Computed values

compound & symmetry & system & functional & remark & result \\
\hline
HfZrO4 & Pc & vacancy of O next to a vacancy of Zr, on the O site with 1 Hf + 2 Zr neighbours at a mean 2.11 Å, net spin 0 μB at charge -2 and 1 μB at charge -3 & r2SCAN & from an extrapolated curve; such values missed their lab check & relaxation energy in charge state -3, from the equilibrium geometry of charge state -2 0.97 eV; dimensionless Huang–Rhys coupling constant S for the defect relaxing in charge state -3 from its charge -2 geometry 28 \\
monoclinic (P21/c) ZrO$_2$ with Al on 3.12% of cation sites and H on 1.56% of anion sites & - & σ = 0, single SQS configuration, Zr$_{31}$AlO$_{63}$H & PBEsol & not checked against measurements & short lattice constant of the pseudocubic cell 5.126 angstrom; intermediate-length cell edge in the pseudocubic setting 5.191 angstrom; longest edge of the pseudocubic cell 5.305 angstrom \\
zircon-type hafnium(IV) silicate & - & Si antisite on the Hf site adjacent to a Si antisite on the Hf site, charge +2, spin 1, about C1 symmetry, nucleus: Si with 4 O at 1.60 to 1.71 Å, part of the defect, 7.06 Å from the atom with the most spin & r²SCAN on HSE06 geometries & - & ∫(ρ↑ − ρ↓) dV over the atom's Voronoi cell 0.000 electrons \\
rutile SnO2 & P42/mnm & Y on Sn's site, charge +1, spin 1, about C2v symmetry, nucleus: Sn with 6 O at 2.06 to 2.07 Å, 3.7 Å from the atom with the most spin, mean of 2 alike & HSE06 & the isotropic part lacks core polarization & isotropic component of the tin-119 hyperfine tensor 6.17 MHz; anisotropic ¹¹⁹Sn hyperfine coupling constant b (A∥ = a + 2b) -0.24 MHz \\
monoclinic HfO2 & P21/c & F on O's site next to S on O's site, charge 0, spin 1/2, on the O site with 3 Hf at a mean 2.08 Å and the O site with 3 Hf at a mean 2.08 Å, about C1 symmetry, nucleus: Hf with 7 O at 2.04 to 2.27 Å, 5.61 Å from the atom with the most spin & PBEsol on HSE06 geometries & this charge is never the stable one & ∫(ρ↑ − ρ↓) dV over the atom's Voronoi cell 0.008 electrons \\
dissociation of adsorbed OH into H* and O* on Rh(111) at an O precoverage of 9.9 nm⁻² & - & supercell area of 1.01 nm² & rev-vdW-DF2 & not checked against measurements; the layer rearranges into a higher form than its reference, and a lower one may exist; the search may have missed a lower arrangement of the layer & ΔE$_r$ (each adsorbed species calculated separately) 0.52 eV \\
gaseous La(iPrCp)2 & - & name: bis(isopropylcyclopentadienyl)lanthanum & binary-encounter-Bethe (BEB) theory on G0W0 levels//ωB97X-D3(BJ) & not checked against measurements & Maxwellian electron-impact ionization rate coefficient at T$_e$ = 2 eV 7.3e-15 m³/s; Maxwellian electron-impact ionization rate coefficient at T$_e$ = 3 eV 2.8e-14 m³/s; Maxwellian electron-impact ionization rate coefficient at T$_e$ = 5 eV 1.1e-13 m³/s; Maxwellian electron-impact ionization rate coefficient at T$_e$ = 10 eV 4.3e-13 m³/s \\
aqueous conversion of [Fe(C2H4NO2)2(H2O)2] (octahedral, quintet, ligand bound by 2 amine N and 2 carboxyl O) to [Fe(C2H4NO2)2(H2O)3] (octahedral, quintet, ligand bound by 2 amine N and 1 carboxyl O) & - & balanced by liquid water; ligand, in any protonation state: glycinate & LC-ωPBE-D3(BJ)/SMD//B3LYP-D4 with no outer waters & not checked against measurements & ΔG° at 25 °C 28.7 kJ mol⁻¹ \\
an extra F atom in amorphous TiN & - & in one cell, at the most stable site, with nearby atoms Ti 2.06, Ti 2.13, Ti 2.13 Å away & r2SCAN & a most stable site has a host atom moved to another place, and a lower one may have been missed; a learned potential made the glass & frequency of the lowest of three localized F vibrations with the host held fixed 224 cm⁻¹; median of the three fluorine vibration frequencies in the frozen-host approximation 319 cm⁻¹; ν$_{max}$ of the three F modes (host fixed) 397 cm⁻¹ \\
an O vacancy near the interface of amorphous SiO2 on β-Ga2O3(-201) & - & 3.1 Å into the amorphous SiO2 from interface 2, at a site bonded to 2 Si & HSE06 & one site in one model & net magnetic moment (spin only) in charge state +1 1 μB; nearest Si–Si spacing across the vacancy for q = +1 4.16 angstrom; Hirshfeld spin population of the most spin-polarized atom, Si, charge state +1 0.63 μB \\
tetragonal P4mm PbZr$_{0.5}$Ti$_{0.5}$O$_3$(001) ferroelectric capacitor with Pt(001) electrodes under short-circuit boundary conditions & - & 16 cation planes thick, ending in (Zr,Ti)O2 below and PbO above, ordered alloy, fcc Pt strained to fit the film, abrupt single-domain model, polarized toward the top interface & HSE06 band edges on the r²SCAN+rVV10 line-up & this method missed its lab check & electron Schottky barrier height with polarization pointing away from the interface 1.74 eV; n-type Schottky barrier with polarisation pointing towards the interface 1.50 eV; hole Schottky barrier height with polarization pointing away from the interface 1.80 eV; p-type Schottky barrier with polarisation pointing towards the interface 2.03 eV \\
gaseous RuCp(SiH3)(CO)2 & - & name: dicarbonyl(cyclopentadienyl)(silyl)ruthenium & binary-encounter-Bethe (BEB) theory on G0W0 levels//ωB97X-D3(BJ) & not checked against measurements & electron-impact total ionization cross section (TICS) at 10 eV 0.486 Å²; electron-impact total ionization cross section (TICS) at 12 eV 1.87 Å²; electron-impact total ionization cross section (TICS) at 15 eV 4.74 Å²; electron-impact total ionization cross section (TICS) at 20 eV 10.6 Å²; electron-impact total ionization cross section (TICS) at 30 eV 19.3 Å²; electron-impact total ionization cross section (TICS) at 50 eV 26.4 Å² \\